First-principles data

1. NbAl3 (space group I4/mmm), Ru migration by the vacancy mechanism, starting from Ru on Al's site and a vacancy of Al, whose lowest pair has Ru moved to Nb's site: r²SCAN net atomic charge of Ru from Bader analysis, lowest-energy state -2.82 e, local magnetic moment on Ru in the most stable configuration 0.4 μB, ground-state relaxation volume -4.6 Å3, closest Ru-Al contact in the lowest-energy structure 2.53 angstrom, closest Ru-Nb contact in the lowest-energy structure 2.72 angstrom
2. Si₀.₅Ge₀.₅(100)-(2×1):Cl with one Cl per dimer atom, Ru atom (bonded to 4 O) of intact adsorbed RuO4, adsorbed at an areal density of 0.82/nm²: r2SCAN on r2SCAN+rVV10 geometries (remark: one random arrangement of the alloy; at best metastable, as a reacted form is lower; a bond of the surface opens; less sure, as electrons probably drifted into a level that the hole pulls down) Q_Bader of Ru (final state, incl. core-hole charge) 1.47 e, adsorbate Bader electron gain in the core-hole state (overstates charge transfer) 0.81
3. Ru(0001) fully covered with fcc-site H, surface Ru atom (bonded to 3 H and 9 Ru, and to Si of the adsorbate; 0.2 Å above the adsorbate-free surface's top heavy atom) beside intact adsorbed SiH2, adsorbed at an areal density of 0.99/nm²: r2SCAN on r2SCAN+rVV10 geometries (remark: a bond of the surface opens) Q_Bader of Ru (ground state) 0.11 e, Q_Bader of Ru (final state, incl. core-hole charge) -0.19 e
4. Ge(100)-(2×1), with one H on each dimer atom, Ru atom (in HO3Ru; bonded to 3 O, and to 2 Ge of the surface) of reacted RuO4 (split into GeHO3Ru (with GeH from the slab, on Ge) and O (on Ge)), coverage 0.78 per nm²: r2SCAN on r2SCAN+rVV10 geometries (remark: other products may be lower; less sure, as electrons probably drifted into a level that the hole pulls down) Q_Bader of Ru (final state, incl. core-hole charge) 0.76 e, adsorbate Bader electron gain in the core-hole state (overstates charge transfer) 1.06
5. bare Mo(110), Ru atom (bonded to 5 O, and to 2 Mo of the surface) of intact adsorbed Ru(acac)3, coverage 0.65 per nm²: r2SCAN on r2SCAN+rVV10 geometries (remark: partly dissociated, with a bond stretched by over 18%; at best metastable, as a reacted form is lower) Q_Bader of Ru (ground state) 0.84 e, Q_Bader of Ru (final state, incl. core-hole charge) 0.56 e, adsorbate Bader electron gain in the core-hole state (overstates charge transfer) 1.04
6. IrAl (space group Pm-3m), Ru migration by the vacancy mechanism, on Ir's site, paired with a vacancy of Ir: r²SCAN net atomic charge of Ru from Bader analysis, lowest-energy state -1.84 e, local magnetic moment on Ru in the most stable configuration 0 μB, ground-state relaxation volume -6.7 Å3, closest Ru-Al contact in the lowest-energy structure 2.56 angstrom, closest Ru-Ir contact in the lowest-energy structure 3.00 angstrom
7. (0001)-oriented α-Al₂O₃ with its surface hydroxylated to 15.3 bridging OH per nm², Ru atom (in a molecule with no bond to the surface; bonded to 10 C) of intact adsorbed (2,4-dimethylpentadienyl)(ethylcyclopentadienyl)ruthenium, adsorbed at an areal density of 0.73/nm²: r2SCAN on r2SCAN+rVV10 geometries Q_Bader of Ru (ground state) 0.63 e, Q_Bader of Ru (final state, incl. core-hole charge) 0.37 e, adsorbate Bader electron gain in the core-hole state (overstates charge transfer) 0.06
8. Cu (space group Fm-3m), cleavage through a sheet of Ru on Cu sites in the (100) plane, 3.92 Ru per nm² or 1 per 4 primitive cells of the plane, neutral cell, cut between atomic planes 1.79 Å apart, with Ru in the crystal before cleaving: r²SCAN QTAIM atomic charge q(Ru) -0.26 e, minimum Ru-Cu distance 2.527 angstrom
9. an extra Ru atom in amorphous TeO2, charge +3, mean over cells' lowest sites: r²SCAN (remark: a learned potential made the glass) Bader effective charge of Ru, positive for electron loss 1.51 e, total magnetization 1 μB
10. Ni3Si (space group Pm-3m), Ru migration by the vacancy mechanism, on Ni's site, paired with a vacancy of Ni: r²SCAN net atomic charge of Ru from Bader analysis, lowest-energy state -0.56 e, local magnetic moment on Ru in the most stable configuration 0.11 μB, ground-state relaxation volume 1.6 Å3, closest Ru-Si contact in the lowest-energy structure 2.46 angstrom, closest Ru-Ni contact in the lowest-energy structure 2.51 angstrom